Simulation summary

PBEsol on rescaled r2SCAN geometries run on NiSi2 in Fm-3m, interstitial F, under 1 bar of F2, if no compound forms (remark: not checked against measurements; beyond the dilute limit, so only a formal value) finished: log10 of the fluorine solubility (atoms per host atom) at 100 °C = 2.9, log10 of the fluorine solubility (atoms per host atom) at 400 °C = -0.3, log10 of the fluorine solubility (atoms per host atom) at 800 °C = -1.7
PBEsol on rescaled r2SCAN geometries run on hexagonal NbN in P-6m2, no. 187, F_{i}, p(F2) = 1 bar, compound formation neglected (remark: not checked against measurements) finished: log10 of the fluorine solubility (atoms per host atom) at 100 °C = -18.5, log10 of the fluorine solubility (atoms per host atom) at 400 °C = -12.6, log10 of the fluorine solubility (atoms per host atom) at 800 °C = -9.8
PBEsol on rescaled r2SCAN geometries run on tetragonal Ti2CN in I41/amd, no. 141, F_{i}, F on the N site with the host atom pushed off it, p(HF) = p(H2) = 1 bar, assuming no compound formation (remark: not checked against measurements; the lowest interstitial has a host atom off its site, which may take a high barrier to reach; in the undisturbed crystal it would dissolve less, bind to vacancies much more strongly and perhaps move faster) finished: log10 of the fluorine solubility (atoms per host atom) at 100 °C = -53.2, log10 of the fluorine solubility (atoms per host atom) at 400 °C = -31.4, log10 of the fluorine solubility (atoms per host atom) at 800 °C = -21.2